Computed values

At the HSE06 level, H at an interstitial site (H_i) in amorphous SiO2 (remark: this method missed its lab check; a learned potential made the glass; HSE06 spreads holes too much in silica) shows a σ[ε_vert(-1→0) − E_VBM] over sites of 0.16 eV.
According to HSE06, Fe on the Si site (Fe_Si) in amorphous SiN1.333 (remark: this method missed its lab check in oxides; a learned potential made the glass) has a σ[ε_vert(-1→-2) − E_VBM] over sites of 0.30 eV and a σ[ε_vert(-2→-1) − E_VBM] over sites of 0.31 eV.
At the HSE06 level, Ag on the In site (Ag_In) in amorphous InGaZnO4 (remark: this method missed its lab check; a learned potential made the glass; often inside a band) shows a σ[ε_vert(0→-1) − E_VBM] over sites of 0.28 eV and a σ[ε_vert(-1→-2) − E_VBM] over sites of 0.43 eV.